Simulation summary

r²SCAN + spin-orbit coupling predicts that low-temperature argyrodite AsILi$_6$S$_5$ has a r2SCAN gap with SOC of 1.65 eV.